Q: What does r2SCAN+rVV10//rev-vdW-DF2 give for the reaction AlCpCl2* → AlCpCl* + Cl* on Al/Co-terminated CoAl(110) (remark: this method puts whole depositions too far uphill; the slab's lower magnetic state isn't used)?
A: The reaction energy (each species adsorbed separately) is -0.20 eV.

Q: What does HSE06 on r2SCAN geometries give for an In atom (bonded to 5 O; 3.98 Å from the defect) (the lower in coupling of 2 such) at an O vacancy holding two H (charge 0; as two H on metals; the missing O was bonded to 3 In; nearest metals In at 2.0 Å, In at 2.4 Å, In at 2.5 Å, In at 2.6 Å and In at 3.1 Å) in amorphous phase of In-Ga-Zn-O with 5:1:6 cation stoichiometry (remark: such values missed their lab check, which had only other elements; a learned potential made the glass; includes a lasting rearrangement of the glass)?
A: The quadrupole coupling C_Q of ¹¹⁵In is -184 MHz.

Task: estimate the r2SCAN with HSE06 band edges result for Ru<sub>Si</sub> in 4H-carborundum (Wyckoff 2b, 4 × C at ⟨d⟩ = 1.89 Å, all Δμ = 0 relative to the elements) (remark: not checked against measurements).
Answer: formation energy with Fermi level in mid gap 4.01 eV and most stable charge with Fermi level in mid gap 0.00 e

Task: estimate the harmonic transition-state theory on r2SCAN+rVV10//rev-vdW-DF2 result for the bimolecular step Ti(N(CH<sub>3</sub>)<sub>2</sub>)2Cl<sub>2</sub>(ad) + AlH(CH<sub>3</sub>)<sub>2</sub>(ad) → Ti(N(CH<sub>3</sub>)<sub>2</sub>)2Cl(ad) + AlH(CH<sub>3</sub>)<sub>2</sub>Cl(ad) on the Al-terminated γ-TiAl(110) slab (remark: the same calculation in rev-vdW-DF2 missed its lab check on barriers; a bond is so stretched that an adsorbate may be little more than its pieces; the saddle is only one stage's, and another may be higher; DFT didn't follow the whole path; the slab's lower magnetic state isn't used).
Answer: log10 of the backward rate constant in s⁻¹ (300 °C, per site at unit coverages) 3.9

Q: What does ωB97X-D3(BJ) give for gaseous Si(CH2SiMe3)Cl3⁻ (doublet, anion of: trichloro(trimethylsilylmethyl)silane)?
A: The largest Cl-Si-Cl angle (at the central atom) is 157 degrees.

Q: What does CCSD(T)//PBE0-D3(BJ) give for the gas-phase reaction Al(dmap)I2 → Al(dmap)I + I (dmap: 1-dimethylamino-2-propoxide) (remark: not checked against measurements)?
A: The reaction enthalpy at 298 K is 368.5 kJ/mol.

Q: What does DFT (PBEsol) give for tetragonal P42/nmc Hf<sub>0.5</sub>Zr<sub>0.5</sub>O<sub>2</sub> with Lu substituting 18.8% of the cation sites and charge-compensating vacancies on 4.69% of the O sites (zero stress, one Hf<sub>13</sub>Zr<sub>13</sub>Lu<sub>6</sub>O<sub>61</sub> special quasirandom structure (SQS)) (remark: the same calculation in r2SCAN+rVV10 missed its lab check; the tetragonal cell is distorted, and is tetragonal only on average; nearer to cubic than to tetragonal)?
A: The mean static permittivity (at fixed strain) is 33.6, the lowest principal static permittivity (at fixed strain) is 29.5, the middle principal static permittivity (at fixed strain) is 31.1 and the highest principal static permittivity (at fixed strain) is 40.2.

Task: estimate the transition-state theory on optB88-vdW//r2SCAN+rVV10 result for the reaction HfCp(NMe2)3 → C11H22HfN3* + H* (by C-H scission; HfCp(NMe2)3 = (cyclopentadienyl)tris(dimethylamido)hafnium) at a full inhibitor layer of pyrrole (bound by pyrrole → C4H4N* + ½ H2; 4.7 per nm²) on bare W(110) (1.48 nm² cell, gas at 10 Pa) (remark: not checked against measurements; with estimated vibrations).
Answer: log10 of the rate constant of the reaction from the adsorbed state in s⁻¹ (250 °C) -8.9

Task: estimate the optB86b-vdW result for a bilayer of MoSSe (S-Mo-Se from the bottom) in AbA BaB stacking (site letters run upward through the stack, cations lowercase and anions uppercase) (remark: not checked against measurements).
Answer: electrostatic potential step (vacuum above minus below) 1396.1 mV, interlayer shear mode of rigid layers 19.5 cm-1 and interlayer breathing mode of rigid layers 33.9 cm-1

Task: estimate the ωB97X-D3(BJ) result for the gas-phase silylation Ga(C2H5)3 + SiH4 → Ga(C2H5)2(SiH3) + C2H6.
Answer: Ga-Si distance (new bond in the first product) 2.41 Å, Ga-Si Mayer bond order (new bond in the first product) 0.94, Hirshfeld charge on the Ga in the first product 0.42 e, H-C distance (new bond in the second product) 1.10 Å and H-C Mayer bond order (new bond in the second product) 0.98

Q: What does r2SCAN + T-matrix and Boltzmann transport give for C on O's site in beta-Ga2O3 in C2/m (threefold (two tetrahedral Ga neighbors) O site, neutral, C relaxed off the site, 1e20 defects/cm³, 300 K, relaxation-time approximation) (remark: this method missed its lab check)?
A: The phonon frequency (below which 50% of the heat is carried) is 2.1 THz and the phonon mean free path (below which 50% of the heat is carried) is 90 nm.

Q: What does PBE0-D3(BJ)/SMD//B3LYP-D4 give for Ge-Si bond oxidation by H<sub>2</sub>O<sub>2</sub>(aq) (SiGe under native oxide, cluster model Ge(OSiH<sub>3</sub>)<sub>3</sub>-SiH<sub>3</sub>) (3 extra explicit H2O, [etchant] = 1 M, multistep oxidation pathway) (remark: this method missed its lab check; the change with temperature is unreliable; ωB97M-V's barriers for Ge and SiGe are far above those from measured etch rates)?
A: The log10 of the Eyring rate per bond in s⁻¹ (80 °C, 1 mol/L of etchant) is 0.2.

Q: What does hybrid DFT (HSE06) give for interstitial Na in zinc-blende AlAs in F-43m (remark: a lower state may be missing; this method missed its lab check)?
A: The highest stable charge is 1 e and the lowest stable charge is 0.00 e.

Task: estimate the LAK on r2SCAN geometries result for an In atom (bonded to 5 O; 3.25 Å from the defect) at interstitial H (charge +1; as a hydroxyl; nearest metals Zn at 2.3 Å, Ga at 2.4 Å, Zn at 2.9 Å, Zn at 3.0 Å and In at 3.0 Å) in amorphous In-Ga-Zn oxide (In:Ga:Zn = 2:1:1) (remark: such values missed their lab check, which had only other elements; a learned potential made the glass; the structure isn't a minimum in HSE06).
Answer: quadrupole coupling C_Q of ¹¹⁵In -364 MHz

Experimentally, PtAl2 (Fm-3m) has a = 5.922 Å (cubic).
Task: estimate the DFT (r2SCAN) result for fluorite-type PtAl2 in Fm-3m.
Answer: lattice constant a 5.9055 Å

Task: estimate the r2SCAN ΔSCF on r2SCAN+rVV10 geometries result for a surface Ru atom (bonded to 6 Al and 4 Ru, and to N of the adsorbate; 0.2 Å above the adsorbate-free surface's top heavy atom) beside reacted SiH(NMe2)3 (split into C6H18N3Si (on Ru) and H (on Ru)) on bare RuAl (110) substrate (surface coverage 1.00 nm⁻²) (remark: its lab check passed, but had no case like this; its calibration, in a metal, may not carry over; other products may be lower).
Answer: core-level Ru 3d5/2 binding energy (from the Fermi level, calibrated to one measured line) 278.91 eV